First-principles data

r2SCAN meta-GGA run on Rh₂TaAl (space group No. 139) finished: Bader volume averaged over Rh sites = 19.4 Å3, Bader volume averaged over Ta sites = 13.1 Å3, Bader volume averaged over Al sites = 7.0 Å3
r2SCAN meta-GGA run on HfNiPdGa (space group No. 216) finished: cell volume per atom = 15.0 Å3/atom
r2SCAN meta-GGA run on Ba₂Cr₂OSe₂F₂ (space group No. 139) finished: electric field gradient Vzz at Se = -0.91 ×10²¹ V/m², (Vxx − Vyy)/Vzz at the Se site = 0.00, electric field gradient Vzz at F = 1.21 ×10²¹ V/m², (Vxx − Vyy)/Vzz at the F site = 0.00
r2SCAN meta-GGA run on CrAu₈ (space group No. 139) finished: net spin moment = 0.51 μ_B/atom
r2SCAN meta-GGA run on EuCd2 (space group Imma), 151Eu Mössbauer spectrum finished: δ(Eu) relative to EuF₃ = -9.0 mm/s, eQV_zz(Eu) = 2.74 mm/s, electric field gradient Vzz at Eu = 2.18 ×10²¹ V/m², (Vxx − Vyy)/Vzz at the Eu site = 0.30
r2SCAN meta-GGA run on Ca₃Pt₂Ga₉ (space group No. 71) finished: plasma energy = 3.77 eV, Fermi-surface rms average of vF = 5.69 ×10⁵ m/s, interconnect figure of merit ρλ = 21.6 ×10⁻¹⁶ Ω m², ħω_p,min = 2.45 eV, highest plasma frequency ωp in any direction = 4.52 eV, resistivity scaling figure of merit ρλ for the best axis = 16.0 ×10⁻¹⁶ Ω m²
r2SCAN meta-GGA run on Nb2CuZn (space group P4/mmm) finished: ε2 at 0.5 eV excluding the intraband (Drude) term = 55, ε2 at 0.75 eV excluding the intraband (Drude) term = 36, ε2 at 1 eV excluding the intraband (Drude) term = 28, ε2 at 1.25 eV excluding the intraband (Drude) term = 20, ε2 at 1.5 eV excluding the intraband (Drude) term = 17, ε2 at 2 eV excluding the intraband (Drude) term = 18
r2SCAN meta-GGA run on SrScPt₂ (space group No. 123) finished: small-sphere absorption in water over the 400–700 nm range = 26 μm²/μm³, small-sphere absorption in water over the 700–1350 nm range = 6.3 μm²/μm³